Computed values

Ge vacancy with added 2 H near the interface of pseudomorphic Si0.5Ge0.5 on Si(001), at a depth of 3.5 Å in the Si0.5Ge0.5 from interface 1; hybrid DFT (HSE06) (remark: one site in one model; not checked against measurements); binding energy (positive if bound) relative to 2 separate atoms of interstitial H 8.1 Å into the Si0.5Ge0.5 (Fermi level at mid-gap of Si0.5Ge0.5) 4.22 eV; binding energy (positive if bound) relative to 2 separate atoms of interstitial H 8.1 Å into the Si0.5Ge0.5 (Fermi level at the CBM of Si0.5Ge0.5) 3.09 eV